Computed values

formula  symmetry  theory  ΔH_f [eV per atom]
Pa2I8Cl  #12  r2SCAN+rVV10  -1.13
Ca3Pd8Cu  #160  r2SCAN  -0.51